Simulation summary

We ran r2SCAN+rVV10 on rescaled rev-vdW-DF2 geometries on B in place of one Sc atom in the top plane of the Sc-terminated ScSi(010) surface (axes c < a < b, B relaxes off the site) (remark: the same calculation in rev-vdW-DF2 missed its lab check on pure metals) and found that its substitution energy (B taken from gaseous BH3 minus 3/2 H2, Sc returned to solid Sc) is 2.59 eV.
We ran ωB97X-D3(BJ) on gaseous SeCl(OEt) (name: chloro(ethoxo)selenium) and found that its Se-Cl distance is 2.162 Å, its Se-O distance is 1.759 Å and its Cl-Se-O angle is 100 degrees.
When the reaction InCp → In* + C5H5* (InCp = (cyclopentadienyl)indium) on amorphous Al2O3 with 7.2 OH per nm² (1.11 nm² cell, gas at 10 Pa) is calculated with transition-state theory on ωB97M-V//r2SCAN+rVV10 (remark: r2SCAN+rVV10 missed its lab check on sticking probabilities; a higher saddle may lie on the way; one patch of a glass that a learned potential made; other bonds change too; the adsorbed molecule has a nearly broken bond; the product can fall back, so it assumes a further step that takes 1 s; the slab has a lower form; with estimated vibrations), the log10 of the net rate per site in s⁻¹, ignoring competing reactions (150 °C) is -11.0, the log10 of the net rate per site in s⁻¹, ignoring competing reactions (250 °C) is -11.4, the log10 of the net rate per site in s⁻¹, ignoring competing reactions (350 °C) is -11.6 and the log10 of the net rate per site in s⁻¹, ignoring competing reactions (450 °C) is -11.7.
When an isolated neutral Ge–Ir atom pair (minimum-energy electronic state among those found) is calculated with scalar-relativistic r2SCAN, the highest occupied orbital energy (1.4 Å apart) is -4.99 eV, the highest occupied orbital energy (1.5 Å apart) is -4.96 eV, the highest occupied orbital energy (1.6 Å apart) is -4.72 eV, the highest occupied orbital energy (1.8 Å apart) is -5.29 eV and the highest occupied orbital energy (2 Å apart) is -5.22 eV.
When an O atom (bonded to 1 In and 2 Zn; 3.35 Å from the defect) at interstitial H (charge +1; as a hydroxyl; nearest metals Ga at 2.4 Å, Zn at 2.5 Å, Zn at 2.7 Å, Zn at 2.7 Å and Zn at 3.2 Å) in low-density amorphous InGaZnO4 (4.75 g/cm³) is calculated with HSE06 on r2SCAN geometries (remark: such values missed their lab check; a learned potential made the glass), the quadrupole coupling C_Q of ¹⁷O is 4.91 MHz.
We ran DFT (LDA) on layered hexagonal Al0.75Sc0.25N, held flat, with Si substituted on 12.5% of cation sites and 4.17% of cation sites left vacant for charge compensation (relaxed lattice parameters and positions (zero stress), one Al28Sc12Si6N48 SQS, no configurational averaging) (remark: not checked against measurements) and found that its energy relative to the wurtzite phase is 118.4 meV per formula unit.
We ran transition-state theory on r2SCAN+rVV10 on methoxo(methyl)bis(methylcyclopentadienyl)hafnium adsorbed on a full inhibitor layer of ethanol (bound by EtOH → C2H5O* + ½ H2; 6.7 per nm²) on bare W(110) (1.48 nm² cell) (remark: not checked against measurements; with estimated vibrations) and found that its Arrhenius activation energy of molecular desorption (250 °C) is 0.60 eV, its log10 of the prefactor of molecular desorption in s⁻¹ (250 °C) is 18.8, its log10 of the rate constant of molecular desorption in s⁻¹ (150 °C) is 11.6 and its log10 of the rate constant of molecular desorption in s⁻¹ (250 °C) is 13.0.
When the reaction [C11H19O2]* + Ru(tmm)(CO)3 → [C11H19O2]Ru(tmm)(CO)2* + CO (Ru(tmm)(CO)3 = tricarbonyl(trimethylenemethane)ruthenium) at a full inhibitor layer of 2,2,6,6-tetramethyl-3,5-heptanedione (enol) (bound by Hthd → C11H19O2* + ½ H2; 1.9 per nm²) on bare Ru(0001) (1.57 nm² cell) is calculated with r2SCAN+rVV10 (remark: an unconfirmed saddle), the Bader charge of the reacting O atom at the transition state is -1.21 e, the Bader charge of the reacting Ru atom at the transition state is 0.89 e and the Bader charge of the reacting C atom at the transition state is 1.14 e.
We ran dielectric-dependent range-separated hybrid r2SCAN on vanadium on Mo's site beside an adatom of H in free-standing monolayer 2H-MoSe2 and found that its most stable charge with Fermi level in mid gap is 0.00 e, its highest stable charge is 1 e and its lowest stable charge is -1 e.
When Al migration by the vacancy mechanism in CoSi2 (Fm-3m) (on Si's site, paired with a vacancy of Si) is calculated with DFT-r2SCAN (remark: a structure wasn't relaxed in its final electronic state), the Bader charge of Al (at the transition state) is 2.06 e, the magnetic moment of Al (at the transition state) is 0.0 μB, the relaxation volume (at the transition state) is 1.8 Å³, the shortest Al-Co distance (at the transition state) is 2.38 Å and the shortest Al-Si distance (at the transition state) is 2.61 Å.
We ran rev-vdW-DF2//r2SCAN+rVV10 on tetrakis(ethylmethylamido)hafnium adsorbed on wurtzite CoO(0001) with 5.7 bridging OH per nm² (a model of cobalt's native oxide) (1.40 nm² cell) (remark: not checked against measurements; includes a rearrangement of the surface; this method nearly closes the oxide's gap) and found that its molecular adsorption energy (negative if bound) is -1.87 eV.
When the decomposition of adsorbed Mo(HCl)(NH2)Cl2 to adsorbed Mo(NH2)Cl2 and HCl over the Mo/N-terminated (001) surface of β-Mo2N is calculated with rev-vdW-DF2 (remark: this method puts whole depositions too far uphill), the reaction energy (each species adsorbed separately) is 0.08 eV.
When As on Al's site in wurtzite AlN (P63mc) (charge +1, spin 1/2, about Cs symmetry, nucleus: Al with 4 N at 1.88 to 1.90 Å, 7.71 Å from the atom with the most spin, mean of 2 alike) is calculated with DFT-HSE06 (remark: this charge is never the stable one; rough, as it's sensitive to the k-mesh; the isotropic part lacks core polarization), the isotropic ²⁷Al hyperfine coupling a is 5.80 MHz and the axial ²⁷Al hyperfine coupling b (A∥ = a + 2b) is 0.28 MHz.
We ran DFT-PBEsol on polar orthorhombic HfO2 with Si substituting for 6.25% of the cations (ε = -1% (biaxial), (111) film, Hf30Si2O64 SQS supercell, uniform P reversal, spacer and polar layers trading places) (remark: not checked against measurements) and found that its energy of the reversed state relative to the start, with the dopants left in place is 0.0 meV per formula unit and its spontaneous polarization (half the charge switched along c) is 39.3 μC/cm².
When the reaction AsH3(g) → AsH2* + H* (dissociative adsorption; AsH2 goes to the Ga atom and H to the As atom) at the two atoms of one dimer (bare Ga and bare As) on bare GaAs(001)c(4×4)α slab (dimer located midway along its block, lateral cell area 1.28 nm²) is calculated with r2SCAN+rVV10, the zero-point correction to the activation barrier (from the adsorbed state) is -0.10 eV, the zero-point correction to the transition-state energy (relative to the separated reactants) is -0.05 eV, the zero-point correction to the adsorption energy before reaction is 0.06 eV and the zero-point correction to the reaction energy (from the separated reactants to the product) is 0.04 eV.
We ran a collision-limit estimate on PBE0-D3(BJ) on the gas-phase reaction SiF2Cl2 → SiFCl2 + F (remark: not checked against measurements) and found that its log10 of an upper bound on the high-pressure rate constant in s⁻¹ (200 °C) is -51.5, its log10 of an upper bound on the high-pressure rate constant in s⁻¹ (300 °C) is -39.4 and its log10 of an upper bound on the high-pressure rate constant in s⁻¹ (400 °C) is -30.9.
When the gas-phase reaction AlF3 → AlF2 + F is calculated with ωB97M-V//PBE0-D3(BJ) (remark: not checked against measurements), the bond dissociation enthalpy at 298 K is 644.4 kJ/mol, the Gibbs energy of reaction at 298 K and 1 bar is 601 kJ/mol, the Gibbs energy of reaction at 500 K and 1 bar is 571 kJ/mol and the Gibbs energy of reaction at 700 K and 1 bar is 541 kJ/mol.
We ran PBE0-D4//rev-vdW-DF2 on solid Ta(C5Me5)(C7H7) (C7H7 has SMILES C1=CC=C[CH-]C=C1) (molecular crystal, space group Pnma, 4 formula units per primitive cell, an ordered model of a disordered crystal) (remark: the same calculation in rev-vdW-DF2 missed its lab check on differences between like compounds) and found that its static sublimation energy (no vibrations) is 95.1 kJ/mol, its sublimation enthalpy at 298 K (estimated as the static energy minus 2RT) is 90.1 kJ/mol and its D4 dispersion part of the static sublimation energy is 104.7 kJ/mol.
When an isolated slab with 6 metal-atom layers built from bulk P21/c HfO2 in the (100) orientation (each face with 2 extra O in peroxide form per 27 Å² surface cell) is calculated with HSE06 on r2SCAN+rVV10 geometries (remark: not checked against measurements), the surface energy (mean of both faces, relative to the crystal and free O2 at 0 K) is 2.31 J/m², the energy relative to the bulk monoclinic (P21/c) phase and free O2 at 0 K is 652.7 meV per cation, the energy change from the bare film (per O added as a peroxide, taking up O2, negative if favorable) is 0.412 eV, the magnitude of the difference between its faces' vacuum levels is 0.01 eV and the change in ionisation energy from the bare film (from the bulk band edge, mean of both faces) is 1.56 eV.
We ran r2SCAN+rVV10 on octafluorocyclobutane adsorbed on a free monolayer of h-BN (intact molecule, surface coverage 0.74 nm^-2) and found that its deformation energy of the surface is 0.00 eV, its deformation energy of the adsorbate is 0.01 eV, its interaction energy of the deformed adsorbate and surface is -0.34 eV and its nonlocal dispersion term of the adsorption energy is -0.25 eV.
We ran r2SCAN+rVV10 on the etch step (*Si)3CH + H2O(g) → (*Si)3C(OH) + H2(g) (H2O replacing H) on 4H-SiC(000-1):H (1 H per top C) (lateral cell size: 0.98 nm²) (remark: this method missed its lab check on barriers; a lower path may exist; on the hexagonally stacked one of this polytype's two terraces) and found that its activation barrier (from the adsorbed state) is 4.44 eV, its transition-state energy (relative to the separated reactants) is 4.28 eV, its reverse barrier (from the adsorbed products) is 2.90 eV and its overall barrier (largest rise from any state to a later one, desorption included) is 4.44 eV.
When V_Ga in free-standing monolayer GaS is calculated with r2SCAN+rVV10 (remark: such values missed their lab check), the transition level above valence band (+1/-1) is 0.62 eV, the transition level below conduction band (+1/-1) is 2.18 eV and the transition level relative to the vacuum level (+1/-1) is -5.87 eV.
We ran r2SCAN+rVV10//rev-vdW-DF2 on the reaction CH3CH2OH* → CH2CH2OH* + H* on Ir(111) precovered with 11.6 F per nm² (1.03 nm² cell) (remark: the same calculation in rev-vdW-DF2 missed its lab check on clean surfaces' barriers) and found that its activation barrier from the adsorbed reactant is 0.45 eV, its reverse activation barrier from the separately adsorbed products is 0.63 eV and its energy of the transition state less that on the clean surface, both relative to the gas is -1.64 eV.
When the gas-phase reaction SiCl(CH3)3 + Si(NH2)4 → Si(CH3)3(NH2) + SiCl(NH2)3 (second reactant: a molecular model of an amino group; surface modeled: silicon nitride) is calculated with CCSD(T)//ωB97X-D3(BJ) (remark: not checked against measurements), the reaction enthalpy at 298 K is 15.8 kJ/mol.